Calculations on a free-standing HfO2 slab (parent phase: monoclinic P21/c, orientation: (-111), cation layers: 6) (unpassivated, 44 Å² surface cell containing 2 Sc_Hf and 1 oxygen vacancy, dopants mid-slab) with one-shot HSE06 on r2SCAN+rVV10 orbitals and geometries (remark: not checked against measurements) yield a solution energy (taking up bixbyite Sc2O3 and giving off monoclinic HfO2) of 0.736 eV per Sc.